compound; space group; theory; result
Hg2INaO2; P6222, no. 180; r2SCAN+rVV10; magnetization M 0.00 μB/atom
AsCaRb; F-43m, no. 216; HSE06; computed smallest valence-to-conduction band separation at the same k-point 2.57 eV
Li2Cr3S6; C2/m; PBE; formation enthalpy -0.91 eV/atom
SrLu2Al2O7; I4/mmm; r2SCAN; "ρ_calc 7.71 g cm⁻³; decomposition energy ΔE_d (compound minus competing phases) 38 meV atom⁻¹; cohesive energy 6.64 eV/atom"